Computed values

crystal & symmetry & case & theory & remark & result \\
\hline
diplatinum silicide & I4/mmm & Pb dopant on a Pt site ($\mathrm{Pb_{Pt}}$), 1 of 16 replaced & SevenNet-0 (machine-learned potential) & doubtful: it relaxed to a cell whose proportions differ from the given one's by over 8% & substitution energy E$_{sub}$ 3.0 eV \\
CrNi$_{2}$ & I4/mmm & (001) surface, d$_{slab}$ = 5.3 Å & MACE-MPA-0 (machine-learned potential) & - & surface energy σ 2.7 J m⁻² \\